Simulation summary

1. CdZn2SeTe2 (space group P3m1): GGA-PBEsol (remark: doubtful: the gap is so narrow that the bands may be inverted) hole mass (harmonic mean over directions) 0.130 m_e
2. CdPb$_{4}$STe$_{4}$ (space group R3m, No. 160): DFT-LDA hole mass (harmonic mean over directions) 0.222 m_e
3. SnHfO3 (space group R-3), sheet, 2 layers: r2SCAN+rVV10 hole mass (harmonic mean over directions) 0.746 m_e
4. Al$_{2}$Ga$_{4}$N$_{5}$P (space group C2, No. 5): r²SCAN (remark: doubtful) hole mass (harmonic mean over directions) 0.435 m_e